Computed values

4H-SiC (P63mc, #186), starting from P63mc structure 1 / non-SCC DFTB (tight binding) / energy relative to the R3m structure: 0.88 meV/atom